First-principles data

Q: What does ωB97M-V//r2SCAN+rVV10 give for HfCl4 adsorbed on a full inhibitor layer of hexanethiol (bound by HexSH + OH* → C6H13S* + H2O; 4.2 per nm²) on amorphous HfO2 surface with an OH density of 6.7 nm⁻² (cell footprint 1.19 nm²) (remark: not checked against measurements; includes a rearrangement of the surface; one patch of a glass that a learned potential made; the adsorbed precursor has a lower state, perhaps behind a barrier)?
A: The adsorption energy for molecular (undissociated) adsorption, negative if favourable is -1.00 eV.

Task: estimate the r2SCAN on r2SCAN+rVV10 geometries result for a Cl atom (in ClGe; bonded to Ge) of reacted GeCl4 (split into ClGe (on Ru) and 3 × Cl (on Ru)) on Ru(0001) (clean surface) (coverage 0.99 × 10¹⁴ cm⁻²) (remark: other products may be lower).
Answer: ground-state q_Bader(Cl) -0.50 e

Task: estimate the rev-vdW-DF2 result for MoO2Cl/t-MoSi2(112) (Si-terminated) (remark: this method missed its lab check on binding energies; the surface itself rearranges).
Answer: G_ads (harmonic), 10 Pa, 200 °C -3.31 eV, G_ads (harmonic), 10 Pa, 300 °C -3.01 eV and G_ads (harmonic), 10 Pa, 400 °C -2.71 eV

Q: What does hybrid DFT (HSE06) give for an Os_Ga center in monoclinic InGaZnO4 (indium gallium zinc oxide) (P2/m) (ordered cations, ground-state configuration in each charge state) (remark: the spin is unsure; not checked against measurements)?
A: The transition level ε(+2/+1) measured from the VBM is 1.98 eV, the pressure derivative of the (+2/+1) level position above the valence-band maximum is -23 meV/GPa and the pressure coefficient of EC − ε(+2/+1) is 46 meV/GPa.

Q: What does rev-vdW-DF2 give for the band of the O-H stretch of hydrogen-bonded OH bonded to Si (the lower in wavenumber of 2 such; one mode per cell) at the reacting site before the step O-H* + O-SiH3* → (O)2SiH2* + H2 (earlier: SiH3(NiPr2) binds at O-H and loses NiPr2 as HNiPr2) on a-SiO2 (4.1 OH/nm²) (cell covering 1.5 square nanometres) (remark: one small patch, and a learned potential made the glass)?
A: The average length of the stretching bonds is 0.990 Å.

Q: What does HSE06 on r2SCAN geometries give for an In atom (with a share of the trapped electrons; neighbours O at 2.10, 2.17, 2.38 and 2.42 Å; nearest metal In at 2.81 Å; 3.99 Å from the defect) at interstitial H (charge -1; as a hydroxyl; nearest metals Zn at 2.3 Å, Zn at 2.4 Å, Ga at 2.5 Å, In at 2.7 Å and In at 3.0 Å) in non-crystalline In–Ga–Zn oxide with [In]:[Ga]:[Zn] = 1:2:1 (remark: such values missed their lab check, which had only other elements; a learned potential made the glass; metals trap two of the electrons, and in HSE06 such forms are almost never as stable as charge +1)?
A: The C_Q(¹¹⁵In) is 333 MHz and the quadrupole asymmetry parameter η is 0.50.

Q: What does PBE0-D3(BJ)//ωB97X-D3(BJ) give for the gas-phase dissociative electron attachment e⁻ + AsH2(vinyl) → AsH(vinyl) + H⁻ (remark: not checked against measurements)?
A: The thermochemical threshold at 0 K is 2.25 eV.

Q: What does transition-state theory on r2SCAN+rVV10 give for the reaction Hf(NMe2)4 → C8H23HfN4* + H* (by C-H scission; Hf(NMe2)4 = tetrakis(dimethylamido)hafnium) at a full inhibitor layer of (dimethylamino)trimethylsilane (bound by SiMe3(NMe2) → SiC5H14N* + ½ H2; 2.0 per nm²), less one molecule per cell, on bare Mo(110) slab (1.54 nm² surface unit cell, gas-phase pressure of 10 Pa) (remark: not checked against measurements; with estimated vibrations)?
A: The Arrhenius activation energy at 250 °C, relative to the adsorbed state is 0.31 eV, the log10(A / s⁻¹) for the reaction from the adsorbed state at 250 °C is 13.1, the base-10 logarithm of the unimolecular rate constant from the adsorbed state in s⁻¹ at 250 °C is 10.1, the log10(k_rev/s⁻¹) at 250 °C is 5.9 and the log10 of the reaction probability per surface collision at 250 °C is 0.0.

Task: estimate the r2SCAN+rVV10 result for polar orthorhombic ZrO2 with Ti substituting for 6.25% of the cations (ε = -1% (biaxial), (111) film, Zr30Ti2O64 SQS supercell, uniform P reversal, spacer and polar layers trading places).
Answer: V‡ per cation site 33.51 Å^3 and calculated band gap (at the transition state) 3.49 eV

Q: What does DFT (r2SCAN) give for a Ga atom (bonded to 4 O; 3.86 Å from the defect) at an O vacancy holding one H (charge -1; as H on metal; the missing O was bonded to 1 In and 3 Ga; nearest metals Ga at 1.5 Å, Ga at 2.1 Å, Ga at 2.1 Å, In at 2.3 Å and In at 3.5 Å) in amorphous In-Ga-O with In:Ga = 1:5 (remark: such values missed their lab check; a learned potential made the glass; metals trap two of the electrons, and in HSE06 such forms are almost never as stable as charge +1)?
A: The C_Q (e²qQ/h) of ⁷¹Ga is 24.2 MHz and the quadrupole asymmetry parameter η is 0.72.

Task: estimate the rev-vdW-DF2//r2SCAN+rVV10 result for the reaction Ge2H6(g) + Cl* → GeH3* + GeH3Cl(g) (exchange with a surface group; the two bonds swap partners) at a surface Si atom on chlorine-covered silicon (001) 2×1 surface (cell cross-section 2.36 nm² parallel to the surface) (remark: not checked against measurements).
Answer: energy of adsorption before reaction, with negative values for bound states -0.21 eV and energy of reaction from isolated reactants to isolated products, at the best site identified 0.09 eV

Task: estimate the a collision-limit estimate on ωB97M-V//PBE0-D3(BJ) result for the gas-phase reaction GeBr → Ge + Br (remark: not checked against measurements).
Answer: log10 of the upper limit to the high-pressure-limit rate constant (s⁻¹) at 200 °C -21.5, log10 of the upper limit to the high-pressure-limit rate constant (s⁻¹) at 300 °C -15.3 and log10 of the upper limit to the high-pressure-limit rate constant (s⁻¹) at 400 °C -10.8

Q: What does a mean-field microkinetic model on r2SCAN+rVV10//rev-vdW-DF2 (worse than guessing on published processes) give for the thermal Rh ALD recipe on Rh(111) with a Rh(C5H5)(COD) dose, then a dose of CH3CH2I, then one of H2 (doses: 10 Pa for 2 s then 100 Pa for 10 s then 100 Pa for 10 s, with 5 s purges, cod: 1,5-cyclooctadiene) (remark: this model missed its lab check; the model has no sink for the precursor's carbon, so any that stays limits growth; the slab's lower magnetic state isn't used; near this end, the cycles swing, perhaps falsely, and their mean is taken)?
A: The minimum ALD-window substrate temperature (50–400 °C scanned) is 200 °C.

Q: What does ωB97M-V//ωB97X-D3(BJ) give for the gas-phase dissociation Ru(acac)(CO)⁺ → Ru(acac)⁺ + CO (acac: acetylacetonato) (remark: not checked against measurements)?
A: The dissociation energy (T = 0 K) is 1.68 eV.

Q: What does rev-vdW-DF2 give for acetylacetone (enol) adsorbed on bare Cu(100) (coverage 0.99 per nm², intact) (remark: the same calculation in r2SCAN+rVV10 missed its lab check)?
A: The E_slab+ads − E_slab − E_ads,free is -0.51 eV.

Task: estimate the rev-vdW-DF2 result for the reaction Al(CH3)3Cl* → Al(CH3)2Cl* + CH3* on Al-terminated Al3Ta(110) (remark: this method puts whole depositions too far uphill).
Answer: ΔEr (each adsorbed species calculated separately) -0.64 eV